Relaxed structures from a DFT study of cyclo[C(CHCH3)CHCHCHCH] adsorbed on Al-terminated Ni2Al3(10-11)

They can include metastable forms and reference structures, such as a clean host or a free molecule. Learned potentials proposed many of the starting structures, and made any amorphous part.

A slab (Al60C7H8Ni30), relaxed in rev-vdW-DF2 with the first 50 atoms held:
105
Lattice="11.7163 0 0 -5.5533 10.3166 0 0 0 25" pbc="T T F"
Al 5.361 1.13 6
Al 1.908 3.193 6
Al -1.546 5.256 6
Al 6.716 7.32 6
Al 3.262 9.383 6
Al 2.685 0.572 6.107
Al 8.154 1.882 6.054
Al -0.769 2.635 6.107
Al 4.7 3.946 6.054
Al 7.493 4.698 6.107
Al 1.246 6.009 6.054
Al 4.039 6.762 6.107
Al -2.208 8.072 6.054
Al 0.585 8.825 6.107
Al 6.055 10.136 6.054
Ni 9.837 0.777 7.418
Ni 6.383 2.841 7.418
Ni 2.929 4.904 7.418
Ni -0.524 6.967 7.418
Ni -3.978 9.031 7.418
Ni 7.162 0.221 7.528
Ni 3.708 2.284 7.528
Ni 0.254 4.348 7.528
Ni -3.2 6.411 7.528
Ni 5.063 8.474 7.528
Al 2.598 0.427 8.839
Al -0.856 2.49 8.839
Al 7.407 4.553 8.839
Al 3.953 6.617 8.839
Al 0.499 8.68 8.839
Al 5.391 1.179 8.892
Al 8.184 1.932 8.946
Al 1.937 3.243 8.892
Al 4.73 3.995 8.946
Al -1.517 5.306 8.892
Al 1.276 6.059 8.946
Al 6.746 7.369 8.892
Al -2.178 8.122 8.946
Al 3.292 9.433 8.892
Al 6.085 10.185 8.946
Ni 7.074 0.074 10.257
Ni 3.62 2.138 10.257
Ni 0.166 4.201 10.257
Ni -3.287 6.264 10.257
Ni 4.975 8.328 10.257
Ni 0.945 1.582 10.366
Ni 9.207 3.645 10.366
Ni 5.753 5.708 10.366
Ni 2.299 7.771 10.366
Ni -1.155 9.835 10.366
Al 8.095 1.821 11.62
Al 1.215 5.926 11.628
Al -2.261 7.991 11.647
Al 6.006 10.052 11.642
Al 2.622 0.463 11.737
Al -0.841 2.514 11.704
Al 1.955 3.29 11.748
Al 4.647 3.847 11.694
Al -1.472 5.353 11.74
Al 3.97 6.644 11.722
Al 0.511 8.701 11.706
Al 5.424 1.218 11.755
Al 7.436 4.599 11.761
Al 6.769 7.416 11.767
Al 3.307 9.489 11.75
Ni 9.886 0.874 13.235
Ni 0.84 1.391 13.193
Ni 9.102 3.439 13.203
Ni 2.999 4.96 13.234
Ni 5.664 5.551 13.213
Ni -0.458 7.061 13.245
Ni 2.178 7.579 13.218
Ni -1.28 9.643 13.216
Ni 6.392 2.938 13.274
Ni -3.94 9.094 13.266
Al 7.917 1.528 14.337
Al 5.208 1.21 14.428
Al -0.69 2.724 14.446
Al 2.023 3.113 14.425
Al -1.555 5.245 14.41
Al 1.073 5.661 14.359
Al -2.384 7.757 14.416
Al 0.649 8.973 14.441
Al 3.292 9.346 14.427
Al 5.88 9.858 14.406
Al 2.652 0.537 14.537
Al 4.005 6.752 14.534
Al 6.694 7.271 14.508
Al 7.535 4.612 14.621
Al 4.651 3.912 14.682
C 7.451 4.505 16.725
C 4.871 4.694 16.718
C 3.957 5.844 16.818
H 6.66 2.474 16.937
C 6.216 5.246 16.862
C 6.113 6.666 16.903
C 4.714 7.007 16.948
H 8.435 2.582 16.997
H 2.879 5.773 16.961
H 8.314 5.104 17.055
H 4.315 8.005 17.121
H 4.605 3.759 17.227
H 6.922 7.331 17.208
C 7.5 3.094 17.289
H 7.468 3.094 18.393

A slab (Al60C7H8Ni30), relaxed in rev-vdW-DF2 with the first 50 atoms held:
105
Lattice="11.7163 0 0 -5.5533 10.3166 0 0 0 25" pbc="T T F"
Al 5.361 1.13 6
Al 1.908 3.193 6
Al -1.546 5.256 6
Al 6.716 7.32 6
Al 3.262 9.383 6
Al 2.685 0.572 6.107
Al 8.154 1.882 6.054
Al -0.769 2.635 6.107
Al 4.7 3.946 6.054
Al 7.493 4.698 6.107
Al 1.246 6.009 6.054
Al 4.039 6.762 6.107
Al -2.208 8.072 6.054
Al 0.585 8.825 6.107
Al 6.055 10.136 6.054
Ni 9.837 0.777 7.418
Ni 6.383 2.841 7.418
Ni 2.929 4.904 7.418
Ni -0.524 6.967 7.418
Ni -3.978 9.031 7.418
Ni 7.162 0.221 7.528
Ni 3.708 2.284 7.528
Ni 0.254 4.348 7.528
Ni -3.2 6.411 7.528
Ni 5.063 8.474 7.528
Al 2.598 0.427 8.839
Al -0.856 2.49 8.839
Al 7.407 4.553 8.839
Al 3.953 6.617 8.839
Al 0.499 8.68 8.839
Al 5.391 1.179 8.892
Al 8.184 1.932 8.946
Al 1.937 3.243 8.892
Al 4.73 3.995 8.946
Al -1.517 5.306 8.892
Al 1.276 6.059 8.946
Al 6.746 7.369 8.892
Al -2.178 8.122 8.946
Al 3.292 9.433 8.892
Al 6.085 10.185 8.946
Ni 7.074 0.074 10.257
Ni 3.62 2.138 10.257
Ni 0.166 4.201 10.257
Ni -3.287 6.264 10.257
Ni 4.975 8.328 10.257
Ni 0.945 1.582 10.366
Ni 9.207 3.645 10.366
Ni 5.753 5.708 10.366
Ni 2.299 7.771 10.366
Ni -1.155 9.835 10.366
Al 4.674 3.864 11.621
Al 1.196 5.926 11.642
Al -2.254 7.986 11.647
Al 5.996 10.068 11.628
Al 2.61 0.447 11.707
Al 8.092 1.789 11.693
Al -0.84 2.518 11.722
Al 3.967 6.641 11.704
Al 6.766 7.43 11.74
Al 0.519 8.718 11.737
Al 3.324 9.47 11.747
Al 5.408 1.226 11.755
Al 1.979 3.283 11.75
Al 7.432 4.6 11.761
Al -1.487 5.347 11.768
Ni 9.853 0.865 13.234
Ni 0.832 1.383 13.217
Ni 9.11 3.489 13.214
Ni 2.99 4.992 13.235
Ni 5.622 5.518 13.203
Ni 2.181 7.588 13.192
Ni -3.927 9.132 13.245
Ni -1.266 9.631 13.217
Ni 6.463 2.895 13.274
Ni -0.486 7.03 13.266
Al 4.501 3.572 14.339
Al 2.781 0.696 14.442
Al 5.497 1.035 14.427
Al 1.859 3.202 14.428
Al 1.085 5.724 14.408
Al 4.078 6.87 14.447
Al 6.707 7.308 14.41
Al -2.404 7.761 14.416
Al 3.14 9.442 14.425
Al 5.832 9.82 14.36
Al -0.762 2.6 14.534
Al -1.576 5.209 14.508
Al 0.572 8.783 14.535
Al 7.399 4.696 14.62
Al 8.139 1.816 14.677
C 8.691 2.366 16.726
C 7.354 4.581 16.723
C 10.124 2.068 16.835
H 5.901 2.956 16.939
C -0.89 3.266 16.94
C 8.576 3.817 16.861
C -1.828 4.365 16.897
H 10.547 1.072 16.963
H 5.195 4.587 17.012
H 0.18 3.358 17.12
H 7.496 5.622 17.05
H 7.965 1.707 17.218
H -1.596 5.385 17.204
C 6.077 3.984 17.294
H 6.1 3.948 18.398

A slab (Al60C7H8Ni30), relaxed in rev-vdW-DF2 with the first 50 atoms held:
105
Lattice="11.7163 0 0 -5.5533 10.3166 0 0 0 25" pbc="T T F"
Al 5.361 1.13 6
Al 1.908 3.193 6
Al -1.546 5.256 6
Al 6.716 7.32 6
Al 3.262 9.383 6
Al 2.685 0.572 6.107
Al 8.154 1.882 6.054
Al -0.769 2.635 6.107
Al 4.7 3.946 6.054
Al 7.493 4.698 6.107
Al 1.246 6.009 6.054
Al 4.039 6.762 6.107
Al -2.208 8.072 6.054
Al 0.585 8.825 6.107
Al 6.055 10.136 6.054
Ni 9.837 0.777 7.418
Ni 6.383 2.841 7.418
Ni 2.929 4.904 7.418
Ni -0.524 6.967 7.418
Ni -3.978 9.031 7.418
Ni 7.162 0.221 7.528
Ni 3.708 2.284 7.528
Ni 0.254 4.348 7.528
Ni -3.2 6.411 7.528
Ni 5.063 8.474 7.528
Al 2.598 0.427 8.839
Al -0.856 2.49 8.839
Al 7.407 4.553 8.839
Al 3.953 6.617 8.839
Al 0.499 8.68 8.839
Al 5.391 1.179 8.892
Al 8.184 1.932 8.946
Al 1.937 3.243 8.892
Al 4.73 3.995 8.946
Al -1.517 5.306 8.892
Al 1.276 6.059 8.946
Al 6.746 7.369 8.892
Al -2.178 8.122 8.946
Al 3.292 9.433 8.892
Al 6.085 10.185 8.946
Ni 7.074 0.074 10.257
Ni 3.62 2.138 10.257
Ni 0.166 4.201 10.257
Ni -3.287 6.264 10.257
Ni 4.975 8.328 10.257
Ni 0.945 1.582 10.366
Ni 9.207 3.645 10.366
Ni 5.753 5.708 10.366
Ni 2.299 7.771 10.366
Ni -1.155 9.835 10.366
Al 8.102 1.8 11.642
Al 4.637 3.886 11.625
Al -2.233 7.989 11.627
Al 6.007 10.053 11.649
Al 2.614 0.444 11.707
Al -0.832 2.527 11.732
Al 7.416 4.574 11.701
Al -1.5 5.352 11.746
Al 1.193 5.912 11.692
Al 6.796 7.417 11.734
Al 0.523 8.717 11.739
Al 3.32 9.484 11.748
Al 5.403 1.237 11.755
Al 1.969 3.28 11.759
Al 3.985 6.669 11.77
Ni 0.827 1.396 13.212
Ni 6.435 2.934 13.244
Ni 9.1 3.45 13.195
Ni 5.642 5.503 13.212
Ni -0.46 7.022 13.223
Ni 2.209 7.607 13.22
Ni -1.27 9.633 13.234
Ni 9.883 0.846 13.253
Ni 2.938 5 13.266
Ni -3.913 9.124 13.25
Al 4.466 3.588 14.345
Al 2.754 0.717 14.438
Al 5.405 1.079 14.436
Al 7.989 1.599 14.413
Al 1.77 3.27 14.44
Al 7.577 4.803 14.433
Al -1.437 5.178 14.423
Al 6.676 7.325 14.396
Al -2.394 7.708 14.356
Al 5.893 9.853 14.429
Al -0.79 2.612 14.528
Al 3.262 9.332 14.451
Al 0.547 8.783 14.583
Al 1.183 5.958 14.674
Al 4.061 6.653 14.66
C 3.911 6.409 16.749
C 1.354 6.759 16.668
C 0.504 7.974 16.76
H 3.689 5.335 16.868
C 2.721 7.218 16.914
H -0.572 7.955 16.938
C 2.694 8.625 17.099
C 1.342 9.058 17.071
H 1.015 5.855 17.193
H 6.007 6.181 17.293
H 5.448 7.86 17.314
H 1.005 10.078 17.255
H 3.548 9.25 17.357
C 5.146 6.824 17.537
H 4.974 6.755 18.625

A slab (Al60C7H8Ni30), relaxed in rev-vdW-DF2 with the first 50 atoms held:
105
Lattice="11.7163 0 0 -5.5533 10.3166 0 0 0 25" pbc="T T F"
Al 5.361 1.13 6
Al 1.908 3.193 6
Al -1.546 5.256 6
Al 6.716 7.32 6
Al 3.262 9.383 6
Al 2.685 0.572 6.107
Al 8.154 1.882 6.054
Al -0.769 2.635 6.107
Al 4.7 3.946 6.054
Al 7.493 4.698 6.107
Al 1.246 6.009 6.054
Al 4.039 6.762 6.107
Al -2.208 8.072 6.054
Al 0.585 8.825 6.107
Al 6.055 10.136 6.054
Ni 9.837 0.777 7.418
Ni 6.383 2.841 7.418
Ni 2.929 4.904 7.418
Ni -0.524 6.967 7.418
Ni -3.978 9.031 7.418
Ni 7.162 0.221 7.528
Ni 3.708 2.284 7.528
Ni 0.254 4.348 7.528
Ni -3.2 6.411 7.528
Ni 5.063 8.474 7.528
Al 2.598 0.427 8.839
Al -0.856 2.49 8.839
Al 7.407 4.553 8.839
Al 3.953 6.617 8.839
Al 0.499 8.68 8.839
Al 5.391 1.179 8.892
Al 8.184 1.932 8.946
Al 1.937 3.243 8.892
Al 4.73 3.995 8.946
Al -1.517 5.306 8.892
Al 1.276 6.059 8.946
Al 6.746 7.369 8.892
Al -2.178 8.122 8.946
Al 3.292 9.433 8.892
Al 6.085 10.185 8.946
Ni 7.074 0.074 10.257
Ni 3.62 2.138 10.257
Ni 0.166 4.201 10.257
Ni -3.287 6.264 10.257
Ni 4.975 8.328 10.257
Ni 0.945 1.582 10.366
Ni 9.207 3.645 10.366
Ni 5.753 5.708 10.366
Ni 2.299 7.771 10.366
Ni -1.155 9.835 10.366
Al 4.679 3.862 11.625
Al 1.199 5.924 11.642
Al -2.257 7.99 11.649
Al 5.994 10.074 11.627
Al 2.606 0.449 11.707
Al 8.095 1.789 11.692
Al -0.835 2.529 11.739
Al -1.485 5.355 11.748
Al 3.966 6.635 11.701
Al 6.764 7.436 11.734
Al 0.52 8.719 11.732
Al 3.324 9.469 11.746
Al 5.409 1.225 11.759
Al 1.983 3.281 11.755
Al 7.437 4.607 11.77
Ni 9.856 0.86 13.223
Ni 0.823 1.384 13.234
Ni 9.107 3.487 13.219
Ni 2.988 4.994 13.244
Ni 5.627 5.513 13.213
Ni 2.179 7.585 13.195
Ni -1.262 9.643 13.212
Ni 6.465 2.894 13.267
Ni -0.485 7.04 13.253
Ni -3.926 9.132 13.25
Al 4.497 3.57 14.346
Al 2.78 0.702 14.438
Al 5.496 1.045 14.44
Al 1.843 3.207 14.435
Al 1.076 5.729 14.413
Al 4.092 6.887 14.433
Al 6.74 7.287 14.397
Al -2.379 7.796 14.429
Al 3.141 9.443 14.423
Al 5.822 9.797 14.355
Al -1.59 5.233 14.451
Al 0.575 8.794 14.529
Al -0.787 2.58 14.583
Al 8.142 1.804 14.675
Al 7.389 4.667 14.66
C 8.774 2.335 16.667
C 10.247 2.167 16.757
C 7.248 4.418 16.751
H 10.743 1.213 16.94
H 6.41 3.711 16.868
C 8.526 3.756 16.915
C -0.916 3.421 17.072
C -1.94 4.402 17.101
H 8.141 1.608 17.195
H 0.141 3.61 17.256
H 6.05 6.152 17.294
H 7.793 6.46 17.315
H -1.797 5.45 17.36
C 7.025 5.702 17.538
H 7.046 5.518 18.627

A slab (Al60C7H8Ni30), relaxed in rev-vdW-DF2 with the first 50 atoms held:
105
Lattice="11.7163 0 0 -5.5533 10.3166 0 0 0 25" pbc="T T F"
Al 5.361 1.13 6
Al 1.908 3.193 6
Al -1.546 5.256 6
Al 6.716 7.32 6
Al 3.262 9.383 6
Al 2.685 0.572 6.107
Al 8.154 1.882 6.054
Al -0.769 2.635 6.107
Al 4.7 3.946 6.054
Al 7.493 4.698 6.107
Al 1.246 6.009 6.054
Al 4.039 6.762 6.107
Al -2.208 8.072 6.054
Al 0.585 8.825 6.107
Al 6.055 10.136 6.054
Ni 9.837 0.777 7.418
Ni 6.383 2.841 7.418
Ni 2.929 4.904 7.418
Ni -0.524 6.967 7.418
Ni -3.978 9.031 7.418
Ni 7.162 0.221 7.528
Ni 3.708 2.284 7.528
Ni 0.254 4.348 7.528
Ni -3.2 6.411 7.528
Ni 5.063 8.474 7.528
Al 2.598 0.427 8.839
Al -0.856 2.49 8.839
Al 7.407 4.553 8.839
Al 3.953 6.617 8.839
Al 0.499 8.68 8.839
Al 5.391 1.179 8.892
Al 8.184 1.932 8.946
Al 1.937 3.243 8.892
Al 4.73 3.995 8.946
Al -1.517 5.306 8.892
Al 1.276 6.059 8.946
Al 6.746 7.369 8.892
Al -2.178 8.122 8.946
Al 3.292 9.433 8.892
Al 6.085 10.185 8.946
Ni 7.074 0.074 10.257
Ni 3.62 2.138 10.257
Ni 0.166 4.201 10.257
Ni -3.287 6.264 10.257
Ni 4.975 8.328 10.257
Ni 0.945 1.582 10.366
Ni 9.207 3.645 10.366
Ni 5.753 5.708 10.366
Ni 2.299 7.771 10.366
Ni -1.155 9.835 10.366
Al 1.18 5.945 11.625
Al 5.44 1.238 11.708
Al 8.106 1.788 11.709
Al -0.852 2.501 11.722
Al 1.948 3.311 11.746
Al 4.655 3.861 11.651
Al 7.438 4.576 11.732
Al 3.964 6.643 11.689
Al -2.278 7.966 11.708
Al 0.522 8.713 11.726
Al 3.353 9.485 11.722
Al 6.028 10.059 11.652
Al 2.62 0.498 11.771
Al -1.485 5.334 11.764
Al 6.761 7.426 11.759
Ni -1.257 9.697 13.098
Ni 0.826 1.397 13.237
Ni 2.979 5.029 13.226
Ni 5.672 5.556 13.158
Ni -0.505 7.067 13.247
Ni 2.192 7.565 13.182
Ni 9.87 0.894 13.309
Ni 6.443 2.904 13.266
Ni 9.082 3.441 13.261
Ni -3.89 9.09 13.274
Al 5.187 1.209 14.36
Al 2.016 3.137 14.41
Al 4.58 3.792 14.416
Al -1.7 5.36 14.434
Al 1.019 5.679 14.364
Al 4.156 6.891 14.411
Al 6.904 7.242 14.437
Al 3.243 9.374 14.356
Al 5.879 9.796 14.386
Al -0.69 2.785 14.465
Al 7.455 4.662 14.529
Al 0.605 8.849 14.498
Al 2.603 0.493 14.669
Al 7.931 1.609 14.693
Al -2.134 8.097 14.788
C 0.092 9.311 16.425
C 3.461 0.154 16.545
C -1.447 9.056 16.513
C 5.857 0.466 16.624
C 4.614 1.093 16.674
C 7.175 1.154 16.678
H 4.482 2.144 16.936
H 7.938 0.446 17.047
H 6.566 3.232 17.033
H 0.706 8.701 17.108
H 2.697 0.288 17.328
H -1.7 8.481 17.419
C 7.172 2.439 17.509
H 8.191 2.839 17.622
H 6.751 2.28 18.518

A slab (Al60C7H8Ni30), relaxed in rev-vdW-DF2 with the first 50 atoms held:
105
Lattice="11.7163 0 0 -5.5533 10.3166 0 0 0 25" pbc="T T F"
Al 5.361 1.13 6
Al 1.908 3.193 6
Al -1.546 5.256 6
Al 6.716 7.32 6
Al 3.262 9.383 6
Al 2.685 0.572 6.107
Al 8.154 1.882 6.054
Al -0.769 2.635 6.107
Al 4.7 3.946 6.054
Al 7.493 4.698 6.107
Al 1.246 6.009 6.054
Al 4.039 6.762 6.107
Al -2.208 8.072 6.054
Al 0.585 8.825 6.107
Al 6.055 10.136 6.054
Ni 9.837 0.777 7.418
Ni 6.383 2.841 7.418
Ni 2.929 4.904 7.418
Ni -0.524 6.967 7.418
Ni -3.978 9.031 7.418
Ni 7.162 0.221 7.528
Ni 3.708 2.284 7.528
Ni 0.254 4.348 7.528
Ni -3.2 6.411 7.528
Ni 5.063 8.474 7.528
Al 2.598 0.427 8.839
Al -0.856 2.49 8.839
Al 7.407 4.553 8.839
Al 3.953 6.617 8.839
Al 0.499 8.68 8.839
Al 5.391 1.179 8.892
Al 8.184 1.932 8.946
Al 1.937 3.243 8.892
Al 4.73 3.995 8.946
Al -1.517 5.306 8.892
Al 1.276 6.059 8.946
Al 6.746 7.369 8.892
Al -2.178 8.122 8.946
Al 3.292 9.433 8.892
Al 6.085 10.185 8.946
Ni 7.074 0.074 10.257
Ni 3.62 2.138 10.257
Ni 0.166 4.201 10.257
Ni -3.287 6.264 10.257
Ni 4.975 8.328 10.257
Ni 0.945 1.582 10.366
Ni 9.207 3.645 10.366
Ni 5.753 5.708 10.366
Ni 2.299 7.771 10.366
Ni -1.155 9.835 10.366
Al 4.679 3.862 11.625
Al 1.199 5.923 11.642
Al -2.257 7.99 11.649
Al 5.994 10.073 11.627
Al 2.606 0.448 11.707
Al 8.095 1.789 11.692
Al -0.835 2.528 11.739
Al -1.485 5.355 11.748
Al 3.966 6.635 11.701
Al 6.764 7.436 11.734
Al 0.52 8.719 11.732
Al 3.324 9.468 11.746
Al 5.409 1.225 11.759
Al 1.983 3.281 11.755
Al 7.437 4.607 11.771
Ni 9.855 0.859 13.223
Ni 0.823 1.384 13.233
Ni 9.106 3.486 13.22
Ni 2.988 4.993 13.243
Ni 5.627 5.513 13.213
Ni 2.179 7.585 13.194
Ni -3.925 9.132 13.25
Ni -1.262 9.643 13.212
Ni 6.465 2.894 13.267
Ni -0.485 7.039 13.253
Al 4.497 3.57 14.346
Al 2.78 0.701 14.438
Al 5.495 1.045 14.44
Al 1.842 3.207 14.435
Al 1.077 5.73 14.413
Al 4.092 6.885 14.434
Al 6.74 7.287 14.397
Al -2.379 7.793 14.428
Al 3.141 9.441 14.422
Al 5.823 9.797 14.354
Al -1.588 5.231 14.451
Al 0.575 8.795 14.528
Al -0.787 2.579 14.582
Al 8.14 1.801 14.673
Al 7.39 4.666 14.661
C 8.765 2.326 16.669
C 10.235 2.144 16.761
C 7.256 4.42 16.75
H 10.724 1.184 16.933
H 6.413 3.719 16.872
C 8.53 3.749 16.915
C -0.915 3.391 17.069
C -1.931 4.384 17.098
H 8.123 1.604 17.194
H 0.144 3.569 17.254
H 6.072 6.163 17.297
H 7.817 6.458 17.315
H -1.777 5.431 17.355
C 7.044 5.706 17.539
H 7.066 5.52 18.628
